monoclinic PbSnSTe in P21/m
functional: r2SCAN
average electron effective mass: 0.18 m0

cubic RhCu7 in Fm-3m
functional: r2SCAN
mean atomic volume: 12.0 Å^3/atom

rhombohedral NiFe2TiO6 in R3
functional: rigid-ion Morse (force field)
elastic stiffness c44: 103.7 GPa
Voigt-Reuss-Hill Poisson ratio ν_VRH: 0.285
polycrystalline longitudinal elastic wave velocity v_l: 8.180 km s⁻¹
S-wave velocity of the polycrystalline material: 4.483 km s⁻¹
Debye temperature Θ_D from the average sound velocity: 693.0 K

Ga6AlAsSb6 in R3m, +1% biaxial strain in the (0001) plane
functional: PBEsol
average DOS within approximately ±0.4 eV of the Fermi level: 0.061 states/eV per atom
E_strained − E_unstrained: 1.876 meV atom⁻¹
⟨σ_∥⟩ (tension positive): 1.144 GPa